* Ag1 Ba2 Cu1 (#160), V_Ba× center (site 1 of 2), relative to the pure elements, supercell of 28 atoms: r²SCAN formation energy 1.88 eV